First-principles data

We ran EV93 on Na2H4ScO4Cl (#129) and found that its theoretical minimum direct energy gap is 5.346 eV.

When AgHg2GaS2Se2 (Cm) (on the lattice of AgCd2GaS2Se2) is calculated with HSEsol, the theoretical minimum direct energy gap is 0.552 eV.